Simulation summary

Task: estimate the r2SCAN+SOC result for Ca3W2N6 (I4/mmm).
Answer: density of states within about 0.4 eV of the Fermi level 0.079 states/eV per atom

Task: estimate the r2SCAN-L result for UCo5Si3 (P4/mmm).
Answer: density of states within about 0.4 eV of the Fermi level 0.837 states/eV per atom, spin polarisation near the Fermi level 25.21 % and largest spin moment on one atom 1.964 μB

Q: What does HSE12 give for ZrTiTa2N4 (Pmm2)?
A: The density of states within about 0.4 eV of the Fermi level is 0.233 states/eV per atom.

Task: estimate the rVV10 result for molybdenum-site rhenium (Re$_{\mathrm{Mo}}$) in molybdenum silicide (MoSi$_2$) (No. 62) (25% Re).
Answer: density of states within about 0.4 eV of the Fermi level 0.204 states/eV per atom

Task: estimate the HSE06 result for intermetallic Ta$_2$Mo$_3$ (No. 123).
Answer: density of states within about 0.4 eV of the Fermi level 0.515 states/eV per atom

Q: What does r²SCAN give for a neutral Ru-on-Nb antisite in NbRuFePt (Pmmm) (32-atom cell)?
A: The density of states within about 0.4 eV of the Fermi level is 0.663 states/eV per atom, the spin polarisation near the Fermi level is -24.58 %, the net spin moment of the cell is 22.98 μB and the largest spin moment on one atom is 3.018 μB.

Task: estimate the BEEF-vdW result for Ti3RhZn2 (P4mm).
Answer: density of states within about 0.4 eV of the Fermi level 0.840 states/eV per atom

Task: estimate the TM result for intermetallic MoPt$_2$ (No. 12).
Answer: density of states within about 0.4 eV of the Fermi level 0.601 states/eV per atom

Q: What does LDA give for a neutral O interstitial in Ag6Cu5Al (Amm2) (36-atom cell)?
A: The density of states within about 0.4 eV of the Fermi level is 0.284 states/eV per atom.

Q: What does r2SCAN+SOC give for Hg substituting for Ag in Ca5Ag2Cd (Fmmm) (1 in 8)?
A: The density of states within about 0.4 eV of the Fermi level is 0.674 states/eV per atom.

Task: estimate the r²SCAN result for intermetallic Fe$_3$Co$_4$Al (No. 123).
Answer: density of states within about 0.4 eV of the Fermi level 0.222 states/eV per atom, spin polarisation near the Fermi level 30.81 % and largest spin moment on one atom 3.085 μB

Task: estimate the HSE06+D3(BJ) result for tantalum-site hafnium (Hf$_{\mathrm{Ta}}$) in tantalum palladium selenide (Ta$_2$PdSe$_6$) (No. 12) (1 in 6).
Answer: density of states within about 0.4 eV of the Fermi level 0.126 states/eV per atom